Simulation summary

PtScTe in P4/nmm / r²SCAN+rVV10 / magnetic moment: 0.0 μB/atom
GeSb₂Te in R3m / DFT-r2SCAN / magnetic moment: 0.0 μB/atom
ScIrSeS2 in Pnma / DFT-r2SCAN / magnetic moment: 0.0 μB/atom
In₂GeO₂N₂ in Imma / r²SCAN+rVV10 / magnetic moment: 0.0 μB/atom
Ca₃Lu₂Si₃O₁₂ in Ia3̄d / DFT-r2SCAN / magnetic moment: 0.0 μB/atom
Hf₂SnB₂ in R3̄m / rev-vdW-DF2 / magnetic moment: 0.0 μB/atom
TiNb₃Zn in P4mm / DFT-r2SCAN / magnetic moment: 0.0 μB/atom
Ba₆O in R3̄ / r²SCAN+rVV10 / magnetic moment: 0.1 μB/atom
1T-TaSe₂ in P3̄m1 / optB86b-vdW / magnetic moment: 0.0 μB/atom
rock-salt SnS in Fm-3m / DFT-r2SCAN / magnetic moment: 0.0 μB/atom
ordered Ge₀.₁₂₅Si₀.₈₇₅ in P4̄3m / DFT-r2SCAN / magnetic moment: 0.0 μB/atom
Po₃Se₄ in C2/c / r²SCAN+rVV10 / magnetic moment: 0.0 μB/atom
Si₂Te₃ in P6₃/mmc / vdW-DF-cx / magnetic moment: 0.0 μB/atom
AcPb₃ in R3̄m / DFT-r2SCAN / magnetic moment: 0.0 μB/atom
CoRu₃Ga₄ in Im3̄m / DFT-r2SCAN / magnetic moment: 0.0 μB/atom
Lu₃Se₄ in R3̄m / r²SCAN+rVV10 / magnetic moment: 0.0 μB/atom